DFT results

## hydroxylated (101) face of α-cristobalite (SiO2) bearing 4.9 Q³ silanols per nm², etch step (*O)2Si(OH)2 + H2O(g) + NH3(g) → (*O)Si(OH)3 + *OH + NH3(g) (H2O breaking the Si-O back bond, with NH3 as the proton's relay; once the site has reacted with 1 H2O), cell area 1.63 nm²
r2SCAN+rVV10 results
remark: the saddle covers only a later part of the step; so low a frequency is only rough
transition-state imaginary frequency ν‡ (lower limit): 98 cm⁻¹